First-principles data

According to DFT-r2SCAN, Ba5B4O10F2 (space group C2/c) has a modulus of rigidity of 26 GPa and a Young's modulus E of 69 GPa.
According to DFT-r2SCAN, Ta3Ni2Be7 (space group R-3m) has a ρ of 9.27 g/cc, a cohesive energy (E_coh) of 5.27 eV atom⁻¹ and a density of states at the Fermi level of 0.56 per eV per atom.
At the DFT-r2SCAN level, PtSe (space group Pm-3m) shows an enthalpy of formation of -0.24 eV atom⁻¹.
According to r2SCAN+U, CaVO2 (space group R-3m) has an enthalpy of formation of -2.71 eV atom⁻¹.
According to DFT-r2SCAN, the AgSi2As3(110) surface (space group Cmc21) has a specific surface energy of 0.50 J/m².
At the DFT-r2SCAN level, the (11-20) surface of Pb3Sb4O9 (space group R3) shows a specific surface energy of 0.39 J/m².
According to r2SCAN+D4, GaSiAsSe (space group P-6m2) has a V/N of 23.8 Å³/atom.
According to r2SCAN+U, MnPdPt2O6 (space group Cmmm) (temperature: 300, grain: 100) has a four-phonon contribution to the total scattering rate of heat-carrying phonons at 300 K (BTE, r2SCAN+U) of 9.0 % and a r2SCAN+U BTE phonon MFP at 50% thermal conductivity accumulation at 300 K of 148.7 nm.